Simulation summary

amorphous In-Ga-Zn oxide (In:Ga:Zn = 3:1:1), O atom (bonded to 2 In and 2 Zn; 3.26 Å from the defect) at an O vacancy holding one H (charge +1; as H on metal; the missing O was bonded to 2 In, 1 Ga and 1 Zn; nearest metals Ga at 1.8 Å, Zn at 2.3 Å, In at 2.6 Å, In at 2.9 Å and In at 3.1 Å) by HSE06 on r2SCAN geometries (remark: such values missed their lab check; a learned potential made the glass) → quadrupole coupling C_Q of ¹⁷O 2.41 MHz
a-InZnO (In:Zn = 2:1), O atom (bonded to 2 In and 2 Zn; 3.69 Å from the defect) at interstitial H (charge -1; as H on metal; nearest metals In at 1.7 Å, Zn at 1.8 Å, In at 2.1 Å, In at 3.3 Å and In at 3.4 Å) by LAK on r2SCAN geometries (remark: such values missed their lab check; a learned potential made the glass; usually not the lowest form at this charge) → quadrupole coupling C_Q of ¹⁷O 1.96 MHz
H-Ge(100) surface (2×1, 1 H on each dimer atom), etch step (*Ge)2(*GeH)Ge• + SF4(g) → (*Ge)2(*GeH)GeF + SF3(g) (the dangling bond taking F from SF4), 1.28 nm² supercell by HSE06-D3(BJ)//r2SCAN+rVV10 with a ωB97M-V cluster correction (remark: not checked against measurements) → adsorption energy before reaction (negative if bound) -0.19 eV
2H-aluminum nitride, Sc_Al–Be_Al pair, charge +1, spin 1, about C1 symmetry, nucleus: Al with 4 N at 1.85 to 1.94 Å, 3.81 Å from the atom with the most spin by HSE06 (remark: the isotropic part lacks core polarization) → isotropic ²⁷Al hyperfine coupling a -13.2 MHz, axial ²⁷Al hyperfine coupling b (A∥ = a + 2b) 0.85 MHz
amorphous Ga-Zn oxide (Ga:Zn = 2:1), Ga atom (bonded to 4 O; 3.76 Å from the defect) at an O vacancy holding two H (charge 0; as two H on metals; the missing O was bonded to 2 Ga and 2 Zn; nearest metals Ga at 2.2 Å, Ga at 2.4 Å, Zn at 2.5 Å, Zn at 2.6 Å and Ga at 3.6 Å) by LAK on r2SCAN geometries (remark: such values missed their lab check; a learned potential made the glass) → quadrupole coupling C_Q of ⁷¹Ga 12.4 MHz
an O vacancy with added 2 H near the interface of amorphous Hf0.5Zr0.5O2 on amorphous SiO2, 1.2 Å into the amorphous Hf0.5Zr0.5O2 from interface 1 by HISS (remark: one site in one model; a nearby site is lower; a lower state of another sort isn't counted; a lower structure may be missing; the passivant doesn't stay bonded at the defect; its depth differs with its charge; not checked against measurements) → passivation reaction energy (negative if exothermic) exchanging atoms with H2 molecules (Fermi level at mid-gap of amorphous Hf0.5Zr0.5O2) -0.56 eV
pre-reactive complex of the abstraction Al(CH3)2Cl + CF3 → Al(CH2)(CH3)Cl + CHF3 in the gas phase, spin multiplicity 2 by ωB97X-D3(BJ) → C-H distance (bond that the reaction breaks) 1.10 Å, C-H Mayer bond order (bond that the reaction breaks) 0.93, C-H distance (bond that the reaction forms) 3.32 Å, C-H Mayer bond order (bond that the reaction forms) 0.00
slab model of the orthorhombic Pca21 Hf0.5Zr0.5O2 (001) surface (free-standing, 6 cation layers), P along c, Hf/Zr alternating planes, 1×2, +P face capped with 2 OH⁻ and −P face with 2 H⁺, 1×Zn_Hf and 1×V_O per 53 Å² cell, dopants in the topmost cation layer at the OH⁻-capped +P face by one-shot HSE06 on r2SCAN+rVV10 orbitals and geometries (remark: the same calculation in r2SCAN+rVV10 missed its lab check; the doped film is only metastable; the doped film is only metastable with the dopants in the middle; includes a rearrangement of a face with the dopants in the middle) → segregation energy from the film's middle (negative if favorable) -0.620 eV per Zn
hydroxylated bixbyite In2O3(111) with 3.4 bridging OH/nm², reaction OH* + EtOH → OEt* + H2O (surface group's replacement), surface cell area 1.78 nm² by r2SCAN+rVV10 (remark: not checked against measurements) → adsorption energy before reaction (negative if bound) -1.30 eV, reaction energy (from the separated reactants to the separated products) -0.15 eV, reaction energy (from the separated reactants to the adsorbed products, before desorption) -0.98 eV, desorption energy of the gaseous product 0.82 eV
Ni(CO)4 on the Al/Ni-terminated NiAl(110) surface at an initial Ni adatom coverage of 22.4 nm⁻², 0.94 nm² surface supercell by RPBE//rev-vdW-DF2 (remark: the same calculation in rev-vdW-DF2 missed its lab check on clean surfaces; the surface itself rearranges; an adsorbed state may be short-lived; it may split as it lands) → change in adsorption energy from the clean surface (positive if weaker) -1.11 eV
the aqueous cleavage of the Si-Si bond of Si(SiH3)(OH)2-SiH3 (a cluster model of silicon) by OH⁻, no further explicit waters, etchant at 1 mol/L, associative path by ωB97M-V/SMD//B3LYP-D4 (remark: this method missed its lab check; with so few waters the barrier may be far off) → Gibbs energy barrier at 25 °C (largest rise from the reactants or any minimum reached first) 52.3 kJ/mol, log10 of the Eyring rate per bond in s⁻¹ (25 °C, 1 mol/L of etchant) 3.6
atomic Ti adsorbed on Al-terminated γ-TiAl(110) precovered with 17.5 Al per nm², 1.37 nm² surface supercell by optB88-vdW//rev-vdW-DF2 (remark: the same calculation in rev-vdW-DF2 missed its lab check on clean surfaces) → formation energy (against Ti(s)) 0.89 eV, change in adsorption energy from the clean surface (positive if weaker) 0.32 eV
α-cristobalite SiO2(101) surface with 4.9 single silanol groups per nm², band of the scissor of SiH2 bonded to two O (one mode per cell) at the reacting site after the step O-SiH2I* + H2O → O-SiH2(OH)* + HI (earlier: SiH2I2 binds at O-H and loses I as HI), 1.6 nm² supercell by PBEsol (remark: not checked against measurements; the product may have lower forms) → infrared intensity (per cell, field normal to the surface) 85 km/mol
clean monoclinic HfO2(-111) surface, band of the rock of CH3 bonded to Si (the 3rd highest in wavenumber of 3 such; one mode per cell) at the reacting site after the step SiMe3(NMe2) → SiMe3* + NMe2*, 1.3 nm² supercell by PBEsol (remark: such values missed their lab check in r2SCAN+rVV10; the product may have lower forms) → harmonic wavenumber 632 cm-1
H/Ru(0001) (1 ML, fcc hollow), surface Ru atom (bonded to 3 H and 9 Ru, and to Si of the adsorbate; 0.3 Å above the adsorbate-free surface's top heavy atom; one of 2 alike) beside reacted SiH2(NEt2)2 (turned into C8H23N2Si (with H from the slab, on Ru)), areal coverage of 0.63 per square nanometer by PBEsol ΔSCF on r2SCAN+rVV10 geometries (remark: its lab check passed, but had no case like this; other products may be lower) → core-level Ru 3d5/2 binding energy (from the Fermi level, calibrated to one measured line) 279.93 eV, core-level Ru 3d5/2 binding-energy shift (relative to the substrate's own line) -0.06 eV
gas-phase dissociation Cu(dmae)2 → Cu(dmae) + dmae, dmae: 2-dimethylaminoethoxo by ωB97M-V//ωB97X-D3(BJ) (remark: not checked against measurements) → bond dissociation energy at 0 K 3.65 eV